Calculated properties

## hydroxylated α-Al2O3(1-102), with 4.1 terminal OH and 4.1 bridging OH per nm², after adsorbing 6.6 HCl per nm², 1.22 nm² supercell
r2SCAN+rVV10 results
remark: a rebuilt layer, which a real surface needn't reach; from a provisional projection; the starting surface has a lower form
mean ICOHP of the intact back bonds to O before the modification (surface Al bonded to 1 Cl of the added atoms): -4.84 eV
mean ICOHP of the intact back bonds to O after the modification (surface Al bonded to 1 Cl of the added atoms): -4.40 eV